We ran PET-OMat-S (machine-learned potential) on a Ni-on-In substitution in beta-W-type Nb₃In (sublattice concentration 1/8) and found that its substitution energy E_sub is -0.21 eV. We ran r²SCAN on Sn substituting for Ge in BaIn4Ge2 in P42/mnm (1 in 8) and found that its electronic density of states near the Fermi level (within about 0.4 eV) is 0.446 states/eV per atom. When ordered Hg₀.₂₅Zn₀.₇₅Se₀.₆₂₅S₀.₁₂₅Te₀.₂₅ in P1 (two solute atoms far from each other) is calculated with HSE06, the theoretical largest gap near EF is 1.120 eV and the theoretical energy separation between the highest filled and lowest empty states is 1.120 eV. We ran optB88-vdW on the (11-20) face of WCo in R-3m (8.0 Å slab) and found that its electronic density of states near the Fermi level (within about 0.2 eV) is 1.265 states/eV per atom, its spin polarization near EF is -9.49 % and its max. atomic spin moment ms is 0.868 μ_B. When KAu₂PSe₄ in I222 is calculated with r²SCAN, the lattice parameter a is 6.448 Å, the cell length b is 8.283 Å and the c-axis length is 8.544 Å. We ran HSEsol on Bi₃InS₆ in P2₁/m and found that its theoretical energy band gap is 1.26 eV. We ran HSE06 on the (001) face of Pt₈PdAl₂ in C2/m (17.8 Å slab) and found that its work function Φ is 4.98 eV. When the neutral Sn vacancy in Zr₆RuSn₂ in P-62m (27 atoms per supercell, pure elements as reference) is calculated with PBEsol, the formation energy E_f is 3.60 eV. When a Cr-on-Ni substitution (site 1 of 2) in trilayer nickelate La₄Ni₃O₈ (sublattice concentration 1/6) is calculated with PBEsol+DMFT, the largest long-lived d-shell local moment in the paramagnetic state is 3.677 μ_B and the maximum instantaneous local moment of a d shell is 3.776 μ_B. We ran HSE06 on the (100) face of ordered Mg₀.₅Cd₀.₅S in P-4m2 (10.2 Å slab) and found that its mean nearest-neighbor separation is 2.444 Å, its film thickness t from the outermost nuclear positions is 8.466 Å and its smallest interatomic separation is 2.369 Å. We ran r²SCAN on a Ge-on-P substitution in AgPS₄ in P-1 (sublattice concentration 1/6) (remark: doubtful: the moment doesn't fit the electron count, so bands are partly filled on this k-mesh) and found that its total spin magnetic moment of the cell is 0.750 μ_B and its max. atomic spin moment ms is 0.133 μ_B. When a neutral V-on-Mo antisite (next to 8 Mo) in VMo6 in R-3m (28-atom cell) is calculated with HSE12s, the electronic density of states near the Fermi level (within about 0.4 eV) is 0.418 states/eV per atom. When the (11-20) surface of CsScS2 in R3m (17.2 Å film) is calculated with PBEsol, the surface formation energy is 0.41 J/m2. We ran r2SCAN+SOC on the (101) face of Ta₃W₂Ru in P4/mmm (12.1 Å slab) (remark: doubtful: it includes the strain energy of another functional's geometry) and found that its surface formation energy is 3.44 J/m2. We ran LDA on a Pb-on-Sn substitution in ordered Sn₀.₁₂₅Ge₀.₆₂₅Si₀.₂₅ in Pmm2 (sublattice concentration 1/4) and found that its substitution energy E_sub is 0.72 eV. When the neutral Se vacancy (next to 1 Al and 1 Ga) in ordered In₀.₅Ga₀.₃₇₅Al₀.₁₂₅Se in P-42m (32 atoms per supercell, pure elements as reference) is calculated with HSE06 (remark: doubtful: it includes the strain energy of another functional's geometry), the formation energy E_f is 2.51 eV. When CaSnGe₃O₉ in C2 is calculated with r²SCAN (remark: doubtful), the harmonic average of the effective mass of holes over crystal directions is 4.239 m_e. When a Pt-on-Au substitution (next to 6 Au and 8 La) in La₂Au₃ in I4/mmm (sublattice concentration 1/15) is calculated with r²SCAN, the lattice parameter a is 3.849 Å, the c-axis length is 16.81 Å, the average distance from the impurity site to the 14 nearest atoms is 3.472 Å and the relative change in volume per atom is -1.034 %. When Ti₂PtAl₃ in Cmmm is calculated with r2SCAN+SOC, the electronic density of states near the Fermi level (within about 0.4 eV) is 0.581 states/eV per atom. When a Ti-on-Ca substitution in CaCo₃Ga₂ in P6/mmm (sublattice concentration 1/6) is calculated with PET-OMat-S (machine-learned potential), the substitution energy E_sub is 0.48 eV. When a sheet of V2CrS6 in C2/m (2 layers) is calculated with r2SCAN+D3(BJ) (remark: doubtful: the cells may differ in a second way, such as a distortion that only some of them made, so their differences needn't come from the stated change), the electronic density of states near the Fermi level (within about 0.2 eV) is 0.228 states/eV per atom, the spin polarization near EF is 75.82 % and the max. atomic spin moment ms is 2.549 μ_B. When S substituting for P in CdSnPAs in P1 (1 in 10) is calculated with r²SCAN, the lattice parameter a is 6.038 Å, the cell length b is 6.051 Å, the c-axis length is 7.300 Å, the average distance from the impurity site to the 4 nearest atoms is 2.644 Å and the relative change in volume per atom is 0.844 %. We ran LDA on a Zn-on-Cu substitution in Hf₃Cu in P4/mmm (sublattice concentration 1/8) (remark: doubtful: it includes the strain energy of another functional's geometry) and found that its substitution energy E_sub is 0.05 eV. When a neutral Te vacancy (5-fold site) in CaLa6Te8 in I4/mmm (30-atom cell, from the pure elements) is calculated with TM (remark: doubtful: it includes the strain energy of another functional's geometry), the formation energy E_f is 4.30 eV.